Calculated properties

DFT-HSE06 predicts that orthorhombic SnTa<sub>3</sub>Si (Cmmm) (remark: doubtful: it includes the strain energy of another functional's geometry) has an E<sub>f</sub> of -0.23 eV/atom.

DFT-r2SCAN predicts that orthorhombic Ni<sub>3</sub>RuCu<sub>3</sub>Mo (Amm2) has an E<sub>f</sub> of 0.19 eV/atom.

HSE06+D3(BJ) predicts that orthorhombic As<sub>2</sub>S<sub>3</sub> (arsenious sulfide) (Pnma) (keeping the As<sub>2</sub>Se<sub>3</sub> lattice) has a calculated direct band gap of 1.676 eV. In the lab, unstrained As2S3 (phase not stated) shows a smallest direct gap of 2.8 eV (single crystal, absorption).

DFT-r2SCAN gives tetragonal ordered Hf<sub>0.75</sub>Zr<sub>0.25</sub>O<sub>2</sub> (I-42m) (remark: doubtful: two programs disagree under PBEsol) a static ε<sub>r</sub> of 91.9.

OFR2 predicts that hexagonal BiTi (P6<sub>3</sub>/mmc) (starting from the P63/mmc structure) has an E<sub>f</sub> of -0.12 eV/atom.

DFT-HSE06 predicts that tetragonal CoFe<sub>3</sub>Hf<sub>4</sub> (P4/mmm) (remark: doubtful: the cell isn't fully relaxed) has a total magnetic moment per atom of 0.50 μ_B/atom.

DFT-PBEsol predicts that orthorhombic Hg<sub>2</sub>BeTe<sub>3</sub> (Cmc2<sub>1</sub>) has a bulk modulus of 47 GPa.

MACE-MPA-0 (machine-learned potential) gives stannite-type copper manganese tin sulfide (uniaxial strain ∥ [001]: -1%) a ΔE vs. the undeformed cell of 0.224 meV/atom and a σ<sub>uniaxial</sub> (tensile > 0) of -0.349 GPa.